Simulation summary

crystal & case & theory & remark & result \\
\hline
Mo(110) slab with a p(2×1) array of O adatoms in threefold-coordinated hollows (½ monolayer) & C atom (bonded to 3 H and C; one of 2 alike) of intact adsorbed acetone, coverage 0.89 per nm² & PBEsol ΔSCF on r2SCAN+rVV10 geometries & - & core-level C 1s binding energy (from the Fermi level, calibrated to one measured line) 285.29 eV \\
clean W(110) & C atom (bonded to 2 H, C and Ru; one of 2 alike) of intact adsorbed tricarbonyl(2,3-dimethylbutadiene)ruthenium, coverage 0.88 per nm² & PBEsol ΔSCF on r2SCAN+rVV10 geometries & its lab check passed, but had no case like this; at best metastable, as a reacted form is lower & core-level C 1s binding energy (from the Fermi level, calibrated to one measured line) 283.81 eV \\
O(2×2)/Ru(0001) surface with hcp-site O at 1/4 ML coverage & C atom (bonded to F and 2 C, and to Ru of the surface; one of 2 alike) of intact adsorbed hexafluorobutadiene, coverage 0.99 per nm² & r2SCAN ΔSCF on r2SCAN+rVV10 geometries & its lab check passed, but had no case like this; at best metastable, as a reacted form is lower; a bond of the surface opens & core-level C 1s binding energy (from the Fermi level, calibrated to one measured line) 286.04 eV \\
adsorbate-free Si(100) with buckled Si-Si dimers in a p(2×2) arrangement & C atom (bonded to 3 H and Si; one of 3 alike) of intact adsorbed SiHMe3, coverage 0.85 per nm² & PBEsol ΔSCF on r2SCAN+rVV10 geometries & its lab check passed, but had no case like this & core-level C 1s binding energy (from the vacuum level of the adsorbate-free surface, calibrated to one measured line) 289.51 eV \\
hydroxyl-terminated α-Al2O3(0001) at a bridging OH coverage of 15.3 nm⁻² & C atom (bonded to 2 O and C) of intact adsorbed CF3COOH, coverage 0.73 per nm² & HSE06 ΔSCF on r2SCAN+rVV10 geometries & its lab check passed, but had no case like this; partly dissociated, with a bond stretched by over 18%; less sure, as electrons probably drifted into a level that the hole pulls down & core-level C 1s binding energy (from the vacuum level of the adsorbate-free surface, calibrated to one measured line) 293.85 eV \\
non-crystalline HfO2 carrying 6.7 OH per nm² of surface & C atom (bonded to 3 H and N; one of 2 alike) of intact adsorbed SiMe3(NMe2), coverage 0.84 per nm² & PBEsol ΔSCF on r2SCAN+rVV10 geometries & its lab check passed, but had no case like this; one small patch, and a learned potential made the glass & core-level C 1s binding energy (from the vacuum level of the adsorbate-free surface, calibrated to one measured line) 289.96 eV \\
non-crystalline SiO2 carrying 4.1 OH per nm² of surface & C atom (in C11H24N3Zr; bonded to 3 H and N; C-N 1.47 Å; one of 4 alike) of reacted ZrCp(NMe2)3 (turned into C11H24N3Zr (with H from the slab, on O)), coverage 0.69 per nm² & PBEsol ΔSCF on r2SCAN+rVV10 geometries & its lab check passed, but had no case like this; one small patch, and a learned potential made the glass; the surface is metastable, as it has a lower form; other products may be lower & core-level C 1s binding energy (from the vacuum level of the adsorbate-free surface, calibrated to one measured line) 290.67 eV \\
hydroxylated monoclinic ZrO2(-111), with 4.5 bridging OH per nm² & C atom (bonded to 3 H and Si; one of 3 alike) of intact adsorbed SiMe3(NMe2), coverage 0.75 per nm² & HSE06 ΔSCF on r2SCAN+rVV10 geometries & its lab check passed, but had no case like this; a bond of the surface opens & core-level C 1s binding energy (from the vacuum level of the adsorbate-free surface, calibrated to one measured line) 289.23 eV \\